GGA-PBEsol run on Sn segregated at the Σ9 (221)[11̄0] symmetric tilt grain boundary in bcc Mo, one solute atom per 0.89 nm² (remark: the same calculation in r2SCAN missed its lab check) finished: min E_seg vs. substitutional solute in bulk Mo (E_seg < 0: segregation favored) = -1.14 eV